DFT results

Compound; Space group; Theory; Result
monoclinic yttrium nickel manganese oxide (Y2NiMnO6); No. 14; r2SCAN+U; "mean vibrational wavenumber of the Y sublattice 183 cm-1; mean vibrational wavenumber of the Ni sublattice 238 cm-1; mean vibrational wavenumber of the Mn sublattice 351 cm-1; mean vibrational wavenumber of the O sublattice 436 cm-1"
orthorhombic lanthanum nickel germanide (La3Ni4Ge4); No. 71; DFT (r2SCAN); "mean vibrational wavenumber of the La sublattice 99 cm-1; mean vibrational wavenumber of the Ni sublattice 143 cm-1; mean vibrational wavenumber of the Ge sublattice 161 cm-1"
rhombohedral Cu3VTe3Se; No. 160; DFT (r2SCAN); "mean vibrational wavenumber of the Cu sublattice 143 cm-1; mean vibrational wavenumber of the V sublattice 269 cm-1; mean vibrational wavenumber of the Te sublattice 121 cm-1; mean vibrational wavenumber of the Se sublattice 162 cm-1"
monoclinic strontium chromium molybdenum oxide (Sr2CrMoO6); No. 12; r2SCAN+U; "mean vibrational wavenumber of the Sr sublattice 128 cm-1; mean vibrational wavenumber of the Cr sublattice 320 cm-1; mean vibrational wavenumber of the Mo sublattice 271 cm-1; mean vibrational wavenumber of the O sublattice 411 cm-1"
monoclinic nickel palladium fluoride (Ni2PdF8); No. 12; r2SCAN+U; "mean vibrational wavenumber of the Ni sublattice 222 cm-1; mean vibrational wavenumber of the Pd sublattice 276 cm-1; mean vibrational wavenumber of the F sublattice 327 cm-1"
Rh2O3(II)-type Fe2O3; -; r2SCAN+U; "mean vibrational wavenumber of the Fe sublattice 241 cm-1; mean vibrational wavenumber of the O sublattice 438 cm-1"
monoclinic NaUI4Cl2; No. 5; r2SCAN+U; "average phonon wavenumber 96 cm-1; equivalent Debye temperature for the first phonon frequency moment 184 K; widest phononic band gap 102 cm-1; vibrational zero-point energy 17.8 meV atom⁻¹; isochoric specific heat capacity (298 K) 0.231 J/g·K"
CoTi2O2(PO4)2; P21/c; r2SCAN+U; "mean vibrational wavenumber of the Co sublattice 206 cm-1; mean vibrational wavenumber of the Ti sublattice 337 cm-1; mean vibrational wavenumber of the P sublattice 648 cm-1; mean vibrational wavenumber of the O sublattice 501 cm-1"